First-principles data

formula & space group & theory & result \\
\hline
GaNiPr & Pnma & r²SCAN & E$_{form}$ -0.55 eV/atom \\
MgTeO3 & P6322 & r2SCAN+rVV10 & mean atomic volume 14.6 Å^3/atom \\
CuGeAsTe & R3m & r2SCAN+rVV10 & density 5.81 g/cm³; decomposition energy ΔE$_{d}$ (compound minus competing phases) 50 meV atom⁻¹; cohesive energy (E$_{coh}$) 3.48 eV/atom; electronic density of states at the Fermi level N(E$_{F}$) 0.25 per eV per atom \\
CdZn3Sn4N8 & P-4 & the study of doping limits (r2SCAN+rVV10, against HSE06's band edges) & p-type Fermi level limit above E$_{v}$ 1.47 eV; upper limit of the Fermi level under n-type doping, measured down from the CBM -1.58 eV \\
(121) Ga$_{2}$MgSiP$_{4}$ surface & I$\bar{4}$ & r²SCAN & γ$_{surf}$ 0.93 J m⁻² \\
AlNiSc & Imma & r²SCAN & G 73 GPa; modulus of elasticity 183 GPa \\
Sc$_{5}$Lu$_{6}$SiO$_{17}$N & Cm & r2SCAN0 & E$_{form}$ -3.68 eV/atom \\
Ni$_{17}$Co$_{16}$Sc$_{15}$ & F$\bar{4}$3m & r²SCAN & largest atomic magnetic moment 1.77 μ_B; magnetic polarization J 0.39 T; Fermi-level spin polarization magnitude 24 %; energy by which FM order is favored over the best competing order 38 meV per magnetic atom \\